Calculated properties

r²SCAN gives the (010) surface of HfZr3N2 [Amm2] (15.2 Å film) a density of states within about 0.2 eV of the Fermi level of 0.580 states/eV per atom.
LDA predicts that BaMgPt2Al [No. 119] has a density of states within about 0.2 eV of the Fermi level of 0.444 states/eV per atom.
GGA-PBEsol predicts that a slab model of the (11-20) surface of SrAl2H2 (thickness of about 14 Å, with substitution of the outermost H by O) has a density of states within about 0.2 eV of the Fermi level of 0.124 states/eV per atom.
r²SCAN gives the (101) surface of Sc4HfCu5 [P4/mmm] (9.4 Å film) a density of states within about 0.2 eV of the Fermi level of 0.873 states/eV per atom.
GGA-PBEsol predicts that the (10-10) surface of BaPdIn [No. 189] (t_film = 6.7 Å) (remark: doubtful) has a density of states within about 0.2 eV of the Fermi level of 0.613 states/eV per atom.
GGA-PBEsol gives the (100) surface of ErMn2Ge2 [No. 139] (t_film = 5.8 Å) a density of states within about 0.2 eV of the Fermi level of 2.005 states/eV per atom, a spin polarisation near the Fermi level of -75.26 % and a largest spin moment on one atom of 2.645 μB.
GGA-PBEsol gives AgZn4 [No. 139] a density of states within about 0.2 eV of the Fermi level of 0.255 states/eV per atom.
HSEsol predicts that a (001) film of ZrMnGe (about 14 Å thick (on the ordered crystal's own axes)) has a density of states within about 0.2 eV of the Fermi level of 0.394 states/eV per atom, a spin polarisation near the Fermi level of -24.75 % and a largest spin moment on one atom of 3.373 μB.
r2SCAN+SOC gives Ba2Zn2SiSn [No. 187] a density of states within about 0.2 eV of the Fermi level of 0.241 states/eV per atom.
GGA-PBEsol predicts that the (100) surface of KMnTe2 [No. 119] (t_film = 8.5 Å) has a density of states within about 0.2 eV of the Fermi level of 0.322 states/eV per atom, a spin polarisation near the Fermi level of 67.87 % and a largest spin moment on one atom of 3.878 μB.
r²SCAN gives Pd6CuAs [No. 139] a density of states within about 0.2 eV of the Fermi level of 0.560 states/eV per atom.
SG4 predicts that the (100) surface of Ni2GaGe2 [No. 59] (t_film = 8.0 Å) has a density of states within about 0.2 eV of the Fermi level of 0.393 states/eV per atom.